Ca2NiAuN (P4/mmm), neutral Au-on-Ni antisite, 30-atom cell by r2SCAN meta-GGA => mean outward shift of the defect site's first shell of neighbours 0.188 Å, largest shift of a host atom 0.188 Å
AlAs4Ga6Sb3 (P1, triclinic), neutral As-on-Sb antisite (site 3 of 3), 28-atom supercell, elemental reference states by HSE06 hybrid DFT (remark: doubtful: it includes the strain energy of another functional's geometry) => formation energy -0.44 eV
AsRuSe (P2_1/c, monoclinic), (110) surface plane, film thickness 8.2 Å by r2SCAN meta-GGA => mean distance to the nearest neighbour 2.381 Å, distance between the film's outermost nuclei 8.108 Å, shortest distance between two atoms 2.309 Å
Cl4Cs2I2Te (I4/mmm, tetragonal), neutral missing Cl atom, 36-atom simulation cell by r2SCAN+rVV10 => net spin moment of the cell 1 μB, largest spin moment on one atom 0.360 μB
RbGaP (C2/m), neutral Ga vacancy, 36-atom cell, from the pure elements by PET-OMat-S (machine-learned potential) => formation energy 2.11 eV
Al2Ga2Mn3, slab model of the (100) surface, roughly 8 angstroms thick, using the ordered phase's crystallographic axes by vdW-DF-cx => density of states within about 0.2 eV of the Fermi level 0.660 states/eV per atom, spin polarisation near the Fermi level -0.22 %, largest spin moment on one atom 3.008 μB
Pt3S5Te (Cm, monoclinic), atomically thin sheet, 1 monolayer by HSE06+D3(BJ) (remark: doubtful: it includes the strain energy of another functional's geometry) => formation energy -0.31 eV/atom
Ni3In (P63/mmc), Ag substituting for Ni, 16.7% Ag by DFT-LDA (remark: doubtful) => density of states within about 0.4 eV of the Fermi level 1.049 states/eV per atom, net spin moment of the cell 0.000 μB
Al2Cu4Ru (I4mm, tetragonal) by DFT (PBEsol) => volume 12.8 Å³/atom
AlAsIn2N2 (P3m1, trigonal) by r2SCAN meta-GGA => lattice constant a 3.680 Å, lattice constant c 9.022 Å
Ba3SSe2 (P-3m1, trigonal), neutral missing Se atom, 24-atom simulation cell by r2SCAN meta-GGA => mean outward shift of the defect site's first shell of neighbours 0.070 Å, largest shift of a host atom 0.072 Å
Cu2HgS3SiTe (Cm, monoclinic), Ge replacing Si, 1 out of 4 by DFT-LDA (remark: doubtful: it includes the strain energy of another functional's geometry) => substitution energy 0.64 eV